Calculations on a Ga atom (bonded to 4 O; 2.98 Å from the defect) at interstitial H (charge -1; as H on metal; nearest metals In at 1.8 Å, Ga at 1.8 Å, Zn at 2.8 Å, Ga at 3.0 Å and In at 3.1 Å) in a-In–Ga–Zn–O with cation ratio In:Ga:Zn = 2:3:1 with LAK on r2SCAN geometries (remark: such values missed their lab check; a learned potential made the glass; usually not the lowest form at this charge; the sign means little, as η is near 1) yield a NQCC C_Q for Ga-71 of -19.9 MHz.